First-principles data

OH/H-terminated Si(100)-(2×1) (one of each per dimer, all OH on the same side of the dimer row), butanethiol adsorbed, surface cell area 1.18 nm², p = 10 Pa / transition-state theory on HSE06-D3(BJ)//r²SCAN+rVV10 (remark: not checked against measurements) / log10 θeq of the intact molecule at 250 °C, neglecting reactions -7.7
loss of one H atom from adsorbed AlH₃ to the Al/Ir-terminated IrAl(110) surface, leaving AlH₂* and H* / optB88-vdW//rev-vdW-DF2 (remark: this method puts whole depositions too far uphill; a bond is so stretched that an adsorbate may be little more than its pieces) / ΔE_rxn (species adsorbed separately) -0.23 eV
gaseous Mo(acac)⁻, quintet, anion of: (acetylacetonato)molybdenum / ωB97M-V//ωB97X-D3(BJ) (remark: the triplet is spin-contaminated, so the true gap may differ much; a ground state's spin is unsure; spin-contaminated) / E(triplet) − E(quintet) 0.00 eV
As(CF₃) + H⁺ + 2e⁻ channel in the electron ionization of gas-phase AsH(CF₃) / B2GP-PLYP-D3(BJ)//ωB97X-D3(BJ) (remark: not checked against measurements) / thermodynamic threshold (T = 0 K) 16.44 eV